DFT results

| compound | symmetry | case | method | remark | result |
|---|---|---|---|---|---|
| Fe2Co2PdNi3 | Pmm2 | +3% shear strain between [100] and [010] | EAM (force field) | - | energy relative to the unstrained cell 3.125 meV/atom; shear stress 2.846 GPa |
| InBN2 | R3m | - | DFT-LDA | - | computed smallest direct gap 1.065 eV |
| Al2NP | R3m | +2% biaxial strain in the (11-20) plane | GGA-PBEsol | - | lattice constant a 3.484 Å; lattice constant c 17.79 Å; density 2.683 g/cm³; mean distance to the nearest neighbour 2.038 Å; shortest distance from Al to its first shell of neighbours 1.919 Å; longest distance from Al to its first shell of neighbours 2.108 Å |
| KYTi$_2$O$_6$ | P4/mmm | - | GGA-PBE | doubtful | mean electron mass 0.57 electron masses |